At the DFT (r2SCAN) level, an In atom (bonded to 6 O; 3.58 Å from the defect) at interstitial H (charge -1; as H on metal; nearest metals Zn at 1.5 Å, Ga at 2.1 Å, In at 2.6 Å, In at 3.2 Å and Ga at 3.5 Å) in amorphous InGaZnO_x (In/Ga/Zn molar ratio 2/1/1) (remark: such values missed their lab check, which had only other elements; a learned potential made the glass; usually not the lowest form at this charge; the sign means little, as η is near 1) shows a ¹¹⁵In C_Q of 210 MHz and an EFG asymmetry parameter η of 0.96.
At the DFT (r2SCAN) level, an In atom (bonded to 6 O at 2.12 to 2.28 Å) in InGaZnO4 in a low-density amorphous state at 5.53 g/cm³ (defect-free, quenched sample 2) (remark: such values missed their lab check, which had only other elements; a learned potential made the glass) shows a ¹¹⁵In C_Q of -124 MHz and an EFG asymmetry parameter η of 0.56.
At the DFT (r2SCAN) level, an In atom (bonded to 5 O at 2.07 to 2.27 Å) in amorphous In-Ga oxide (In:Ga = 1:1) (defect-free, quenched sample 3) (remark: such values missed their lab check, which had only other elements; a learned potential made the glass) shows a ¹¹⁵In C_Q of -151 MHz and an EFG asymmetry parameter η of 0.12.
At the HSE06 on r²SCAN geometries level, an In atom (bonded to 5 O; 3.20 Å from the defect) at an O vacancy holding one H (charge -1; as H on metal; the missing O was bonded to 3 In; nearest metals In at 2.1 Å, In at 2.4 Å, In at 2.5 Å, In at 3.2 Å and In at 3.6 Å) in In2O3 in the amorphous phase (remark: such values missed their lab check, which had only other elements; a learned potential made the glass; it may ionize in a larger cell; metals trap two of the electrons, and in HSE06 such forms are almost never as stable as charge +1; includes a lasting rearrangement of the glass; the sign means little, as η is near 1) shows a ¹¹⁵In C_Q of 339 MHz.
According to LAK on r²SCAN geometries, an In atom (bonded to 5 O and 1 H; to 6 O without the defect; 2.06 Å from the defect) at an O vacancy holding one H (charge +1; as H on metal; the missing O was bonded to 2 In, 1 Ga and 1 Zn; nearest metals Zn at 2.0 Å, In at 2.1 Å, Ga at 2.3 Å, In at 2.5 Å and Zn at 3.2 Å) in amorphous InGaZnO_x (In/Ga/Zn molar ratio 3/1/2) (remark: such values missed their lab check, which had only other elements; a learned potential made the glass) has a ¹¹⁵In C_Q of 293 MHz.
At the HSE06 on r²SCAN geometries level, an In atom (bonded to 5 O; 3.86 Å from the defect) at an O vacancy (charge 0; the missing O was bonded to 2 In and 1 Ga; nearest metals In at 1.7 Å, In at 1.8 Å, Ga at 2.2 Å, In at 3.6 Å and Zn at 3.8 Å) in amorphous InGaZnO_x (In/Ga/Zn molar ratio 10/1/1) (remark: such values missed their lab check, which had only other elements; a learned potential made the glass; it may ionize in a larger cell) shows a ¹¹⁵In C_Q of -127 MHz.
According to DFT (r2SCAN), an In atom (bonded to 5 O; 3.78 Å from the defect) at an O vacancy (charge 0; the missing O was bonded to 2 In and 1 Zn; nearest metals Zn at 1.7 Å, In at 1.9 Å, In at 2.1 Å, In at 3.3 Å and Zn at 3.5 Å) in amorphous In-Ga-Zn oxide (In:Ga:Zn = 2:1:3) (remark: such values missed their lab check, which had only other elements; a learned potential made the glass; it may ionize in a larger cell) has a ¹¹⁵In C_Q of -161 MHz and an EFG asymmetry parameter η of 0.73.
At the LAK on r²SCAN geometries level, an In atom (bonded to 5 O; 3.29 Å from the defect) at an O vacancy holding one H (charge +1; as H on metal; the missing O was bonded to 2 In and 1 Ga; nearest metals In at 2.0 Å, In at 2.2 Å, Ga at 2.9 Å, In at 3.3 Å and In at 3.9 Å) in amorphous InGaZnO_x (In/Ga/Zn molar ratio 4/1/1) (remark: such values missed their lab check, which had only other elements; a learned potential made the glass; includes a lasting rearrangement of the glass) shows a ¹¹⁵In C_Q of 118 MHz.
According to LAK on r²SCAN geometries, an In atom (bonded to 5 O; 2.26 Å from the defect) at an O vacancy holding one H (charge +1; as H on metal; the missing O was bonded to 4 In; nearest metals In at 2.2 Å, In at 2.3 Å, In at 2.5 Å, In at 2.7 Å and Zn at 2.9 Å) in amorphous oxide of In and Zn in the atomic ratio 5:1 (remark: such values missed their lab check, which had only other elements; a learned potential made the glass) has a ¹¹⁵In C_Q of -195 MHz.
At the DFT (r2SCAN) level, an In atom (bonded to 6 O; 3.41 Å from the defect) at an O vacancy (charge +2; the missing O was bonded to 4 In; nearest metals In at 2.0 Å, In at 2.1 Å, In at 2.3 Å, In at 2.6 Å and In at 3.4 Å) in amorphous oxide of In and Zn in the atomic ratio 2:1 (remark: such values missed their lab check, which had only other elements; a learned potential made the glass) shows a ¹¹⁵In C_Q of 206 MHz and an EFG asymmetry parameter η of 0.43.
At the DFT (r2SCAN) level, an In atom (bonded to 6 O at 2.13 to 2.60 Å) in amorphous oxide of In and Ga in the atomic ratio 3:1 (defect-free, quenched sample 2) (remark: such values missed their lab check, which had only other elements; a learned potential made the glass) shows a ¹¹⁵In C_Q of 263 MHz and an EFG asymmetry parameter η of 0.28.
According to HSE06 on r²SCAN geometries, an In atom (bonded to 6 O at 2.10 to 2.61 Å) in amorphous In-Ga-Zn oxide (In:Ga:Zn = 3:1:1) (defect-free, quenched sample 3) (remark: such values missed their lab check, which had only other elements; a learned potential made the glass; the sign means little, as η is near 1) has a ¹¹⁵In C_Q of 151 MHz.